Computed values

crystal & symmetry & case & method & remark & result \\
\hline
orthorhombic ordered Ge₀.₅Si₀.₅O₂ & Cmmm & under uniaxial strain of +3% in the [010] direction, other dimensions fixed & rigid-ion Morse (force field) & without LO-TO splitting & highest phonon wavenumber at q = 0 (without LO–TO splitting) 967 cm-1 \\
β-trisilicon tetranitride & P6₃/m & -2.4% (101̄0) biaxial strain, out-of-plane dimension fixed & RPBE & - & E_strained − E_unstrained 21.83 meV atom⁻¹; mean in-plane stress (negative in compression) -14.22 GPa \\